First-principles data

formula	space group	theory	result
antiperovskite ClNa3O	-	r²SCAN	Na-site Vzz -4.82 ×10²¹ V/m²; ηQ(Na) 0.00; absolute value of eQV_zz/h at the sodium nucleus 12.1 MHz; highest-frequency Na NQR line 6.06 MHz; O-site Vzz 0.00 ×10²¹ V/m²; Cl-site Vzz 0.00 ×10²¹ V/m²
Pb2CuBr5	C2/c	r2SCAN+rVV10	Cu-site Vzz -1.73 ×10²¹ V/m²; ηQ(Cu) 0.99; absolute value of eQV_zz/h at the copper nucleus 9.20 MHz; highest-frequency Cu NQR line 5.31 MHz
AgAl3Zn3	No. 176	r²SCAN	Al-site Vzz -0.61 ×10²¹ V/m²; ηQ(Al) 0.81; absolute value of eQV_zz/h at the aluminum nucleus 2.16 MHz; highest-frequency Al NQR line 0.590 MHz
GeSe3TeZr	No. 36	r2SCAN+rVV10	Zr-site Vzz -3.38 ×10²¹ V/m²; ηQ(Zr) 0.23; absolute value of eQV_zz/h at the zirconium nucleus 14.4 MHz; highest-frequency Zr NQR line 4.27 MHz; Ge-site Vzz -12.5 ×10²¹ V/m²; ηQ(Ge) 0.07
C14H10BrN3	No. 9	r2SCAN+rVV10	Br-site Vzz 73.3 ×10²¹ V/m²; ηQ(Br) 0.09; absolute value of eQV_zz/h at the bromine nucleus 547 MHz; highest-frequency Br NQR line 274 MHz
AuPSb2	No. 8	r²SCAN	P-site Vzz -1.01 ×10²¹ V/m²; ηQ(P) 0.90
AsBr3O4Pb3	No. 160	r2SCAN+rVV10	Pb-site Vzz -14.8 ×10²¹ V/m²; ηQ(Pb) 0.46; As-site Vzz 6.69 ×10²¹ V/m²; ηQ(As) 0.00; absolute value of eQV_zz/h at the arsenic nucleus 50.3 MHz; highest-frequency As NQR line 25.2 MHz
Bi2NiRuZr2	No. 122	r²SCAN	Bi-site Vzz -11.6 ×10²¹ V/m²; ηQ(Bi) 0.95; absolute value of eQV_zz/h at the bismuth nucleus 119 MHz; highest-frequency Bi NQR line 18.2 MHz
NiAs-type MnSe	P63/mmc	r²SCAN	Mn-site Vzz -0.55 ×10²¹ V/m²; ηQ(Mn) 0.00; absolute value of eQV_zz/h at the manganese nucleus 4.40 MHz; highest-frequency Mn NQR line 1.32 MHz; Se-site Vzz -0.92 ×10²¹ V/m²; ηQ(Se) 0.00
FePt5V4	No. 123	r²SCAN	Fe-site Vzz 4.97 ×10²¹ V/m²; ηQ(Fe) 0.00
Ag2AsPS4	No. 1	r2SCAN+rVV10	As-site Vzz -19.2 ×10²¹ V/m²; ηQ(As) 0.27; absolute value of eQV_zz/h at the arsenic nucleus 145 MHz; highest-frequency As NQR line 73.2 MHz; P-site Vzz -10.9 ×10²¹ V/m²; ηQ(P) 0.21
Pd2SbTe3	No. 164	r²SCAN	Sb-site Vzz 13.6 ×10²¹ V/m²; ηQ(Sb) 0.00; absolute value of eQV_zz/h at the antimony nucleus 179 MHz; highest-frequency Sb NQR line 53.6 MHz; Te-site Vzz 7.81 ×10²¹ V/m²; ηQ(Te) 0.23